{"compound": "gaseous ReF3", "method": "ωB97M-V//PBE0-D3(BJ)", "multiplicity of the most stable spin state": 3}
{"compound": "gaseous W(CO)3(N2)", "system": "name: tricarbonyl(dinitrogen)tungsten", "method": "ωB97M-V//ωB97X-D3(BJ)", "GS spin multiplicity": 1}
{"compound": "gaseous CrCl⁻", "system": "anion of: chromium monochloride", "method": "ωB97M-V//ωB97X-D3(BJ)", "remark": "a ground state's spin is unsure", "GS spin multiplicity": 7}
{"compound": "gaseous MnH(CO)3", "system": "name: tricarbonylhydridomanganese", "method": "ωB97M-V//ωB97X-D3(BJ)", "remark": "a ground state's spin is unsure", "GS spin multiplicity": 3}
{"compound": "gaseous TaH2F⁺", "system": "cation of: fluorodihydridotantalum", "method": "ωB97M-V//ωB97X-D3(BJ)", "GS spin multiplicity": 2}
{"compound": "gaseous ZrH2", "system": "name: zirconium dihydride", "method": "ωB97M-V//ωB97X-D3(BJ)", "GS spin multiplicity": 3}
{"compound": "gaseous TaCl4", "method": "ωB97M-V//ωB97X-D3(BJ)", "GS spin multiplicity": 2}
{"compound": "gaseous FeI", "method": "ωB97M-V//PBE0-D3(BJ)", "remark": "a ground state's spin is unsure", "multiplicity of the most stable spin state": 4}
{"compound": "gaseous BH", "method": "ωB97M-V//PBE0-D3(BJ)", "multiplicity of the most stable spin state": 1}
{"compound": "gaseous Mo(N(SiH3)2)(N(CH3)2)3", "method": "ωB97M-V//ωB97X-D3(BJ)", "GS spin multiplicity": 1}
{"compound": "gaseous IrO2H2⁻", "system": "anion of: dihydridodioxoiridium", "method": "ωB97M-V//ωB97X-D3(BJ)", "remark": "a ground state's spin is unsure", "GS spin multiplicity": 3}
{"compound": "gaseous CrF5⁻", "system": "anion of: chromium pentafluoride", "method": "ωB97M-V//ωB97X-D3(BJ)", "GS spin multiplicity": 3}
{"compound": "gaseous Mo(O2CH)2⁺", "system": "cation of: bis(formato)molybdenum", "method": "ωB97M-V//ωB97X-D3(BJ)", "GS spin multiplicity": 4}
{"compound": "gaseous CFBrI⁺", "system": "cation of: bromofluoroiodomethyl radical", "method": "ωB97M-V//ωB97X-D3(BJ)", "GS spin multiplicity": 1}
{"compound": "gaseous ReF4⁻", "system": "anion of: rhenium tetrafluoride", "method": "ωB97M-V//ωB97X-D3(BJ)", "remark": "a ground state's spin is unsure", "GS spin multiplicity": 3}
{"compound": "gaseous TaH2Cl2⁻", "system": "anion of: dichlorodihydridotantalum", "method": "ωB97M-V//ωB97X-D3(BJ)", "GS spin multiplicity": 3}
{"compound": "gaseous Mo(OH)5", "method": "ωB97M-V//PBE0-D3(BJ)", "multiplicity of the most stable spin state": 2}
{"compound": "gaseous RuO2", "method": "ωB97M-V//PBE0-D3(BJ)", "multiplicity of the most stable spin state": 1}
{"compound": "gaseous AuMe3(OH2)", "method": "ωB97M-V//PBE0-D3(BJ)", "multiplicity of the most stable spin state": 1}
{"compound": "gaseous RhI3⁻", "system": "anion of: rhodium triiodide", "method": "ωB97M-V//ωB97X-D3(BJ)", "remark": "a ground state's spin is unsure", "GS spin multiplicity": 4}
{"compound": "gaseous TaOF⁻", "system": "anion of: fluorooxotantalum", "method": "ωB97M-V//ωB97X-D3(BJ)", "GS spin multiplicity": 2}
{"compound": "gaseous Rh(CO)4", "method": "ωB97M-V//PBE0-D3(BJ)", "multiplicity of the most stable spin state": 2}
{"compound": "gaseous Te(OH)⁻", "system": "anion of: hydroxotellurium", "method": "ωB97M-V//ωB97X-D3(BJ)", "GS spin multiplicity": 1}
{"compound": "gaseous ReCp(CO)2(PF3)", "method": "ωB97M-V//PBE0-D3(BJ)", "multiplicity of the most stable spin state": 1}
{"compound": "gaseous Ru(O)H2", "system": "name: dihydridooxoruthenium", "method": "ωB97M-V//ωB97X-D3(BJ)", "GS spin multiplicity": 3}
{"compound": "gaseous CrO2⁺", "system": "cation of: chromium dioxide", "method": "ωB97M-V//ωB97X-D3(BJ)", "GS spin multiplicity": 2}
{"compound": "gaseous AlMe2(NH3)⁻", "system": "anion of: amminedimethylaluminium", "method": "ωB97M-V//ωB97X-D3(BJ)", "GS spin multiplicity": 1}
{"compound": "gaseous CoCp(PH3)⁻", "system": "anion of: (cyclopentadienyl)(phosphine)cobalt", "method": "ωB97M-V//ωB97X-D3(BJ)", "GS spin multiplicity": 2}
{"compound": "gaseous Si(NEt2)", "system": "name: (diethylamido)silicon", "method": "ωB97M-V//ωB97X-D3(BJ)", "GS spin multiplicity": 2}
{"compound": "gaseous MoO2(NH2)⁺", "system": "cation of: amidodioxomolybdenum", "method": "ωB97M-V//ωB97X-D3(BJ)", "GS spin multiplicity": 1}
{"compound": "gaseous Ni(OAc)⁻", "system": "anion of: (acetato)nickel", "method": "ωB97M-V//ωB97X-D3(BJ)", "remark": "a ground state's spin is unsure", "GS spin multiplicity": 3}
{"compound": "gaseous OsOCl4", "system": "name: tetrachlorooxoosmium", "method": "ωB97M-V//ωB97X-D3(BJ)", "GS spin multiplicity": 1}